Simulation summary

| Compound | Case | Functional | Remark | Solution energy (taking up monoclinic ZrO2 and giving off rutile TiO2) [eV per Zr] | Magnitude of the change on doping in the vacuum-level step [eV] |
|---|---|---|---|---|---|
| unsupported (110) slab of rutile TiO2 (space group P42/mnm) containing 6 cation layers | bare 2×1 supercell of 38 Å² with 1 Zr substituting for Ti, dopants at mid-film | PBEsol on r2SCAN+rVV10 geometries | not checked against measurements | 0.635 | 0.21 |